Simulation summary

C3H9IGe (P21/m), on the lattice of C3H9ISn by HSE12 -> calculated smallest direct gap 5.517 eV
ordered Sc$_2$Te$_{0.5}$Se$_{2.5}$ (#5) by MACE-MPA-0 (machine-learned potential) -> formation energy from the elements -1.58 eV atom⁻¹
Zr$_4$InBi (#65), +3% biaxial strain parallel to (100) by revTPSS -> calculated E$_{gap}$ 0.00 eV
SrBi$_2$O$_6$ (#162), at p = 7.5 GPa by GGA-PBEsol -> CBM effective mass 0.36 m_e